beta-Ga2O3, Hg_Ga, charge +1, spin 1, on the Ga site with 6 O at a mean 2.00 Å, about Cs symmetry, nucleus: O with 3 Ga at 1.89 to 2.13 Å and 1 Hg at 2.14 Å, 2.14 Å from the atom with the most spin by r2SCAN on HSE06 geometries (remark: in a test radical the isotropic part was over 25% off the all-electron value) → isotropic hyperfine parameter a for ¹⁷O -29.1 MHz, axial component of the ¹⁷O hyperfine tensor, (A∥ − A_iso)/2 -21.4 MHz